Calculated properties

- wurtzite mercury(II) telluride: PBEsol formation energy -0.2 eV atom⁻¹ [expt.: HgTe (F-43m): formation enthalpy = -7.6 kcal/mol, or -0.165 eV/atom (298 K)]
- YSeO₃F [No. 2]: SevenNet-l3i5+D3(BJ) (machine-learned potential) formation energy -2.4 eV atom⁻¹
- NaPbLaBr₆ [No. 143]: PET-MAD-S 1.6 (machine-learned potential) formation energy -1.9 eV atom⁻¹
- Cs₂YScS₄ [No. 164]: rSCAN (remark: doubtful: it includes the strain energy of another functional's geometry) formation energy -2.1 eV atom⁻¹
- TiFe4In [F-43m]: LDA (remark: doubtful) formation energy -0.2 eV atom⁻¹
- Ga2AlP2As [I4/mmm]: r2SCAN formation energy -0.1 eV atom⁻¹
- ScZn₂SbO₆ [No. 146]: r2SCAN formation energy -2.2 eV atom⁻¹
- MoAl₅ [No. 155]: TM formation energy -0.2 eV atom⁻¹
- ZrNb2WSe8 [Pmm2]: r2SCAN+rVV10 formation energy -1.0 eV atom⁻¹
- HgInBr4 [P-1]: rev-vdW-DF2 formation energy -0.9 eV atom⁻¹
- NbCo₄Al₅ [No. 123]: r2SCAN (remark: doubtful: it includes the strain energy of another functional's geometry) formation energy -0.5 eV atom⁻¹
- HfCrIr6 [P4/mmm]: r2SCAN (remark: doubtful) formation energy -0.5 eV atom⁻¹
- Hf₂Zr₄RuSn₂ [No. 38]: PBEsol formation energy -0.5 eV atom⁻¹
- GeSnO2Br2 [P4mm]: LDA formation energy -1.3 eV atom⁻¹
- Ru₃Ge [No. 194]: PBEsol formation energy 0.1 eV atom⁻¹
- Na₂TeF₆ [No. 162], P-31m order with 33% unlike pairs: PBEsol formation energy -2.1 eV atom⁻¹
- Sc₂Rh₄ZnAl [No. 123]: vdW-DF3-opt1 formation energy -1.0 eV atom⁻¹
- Al3MoC4 [R-3m]: BEEF-vdW formation energy 0.3 eV atom⁻¹
- RuPt₂NiAl₄ [No. 65]: PET-OMat-S (machine-learned potential) formation energy -0.8 eV atom⁻¹
- LuCoAl₂ [No. 63]: r2SCAN formation energy -0.5 eV atom⁻¹
- Nb2CSe2 [R-3m], started as R-3m: r2SCAN+D3(BJ) formation energy -0.9 eV atom⁻¹
- CsSr₂BiO₅ [No. 71]: LAK formation energy -2.1 eV atom⁻¹
- Mg₄La₂PtAg [No. 38]: HSE06 formation energy -0.5 eV atom⁻¹
- CaAgAsS4 [I-4], I-4 order with 78% unlike pairs: LDA (remark: doubtful: it includes the strain energy of another functional's geometry) formation energy -0.6 eV atom⁻¹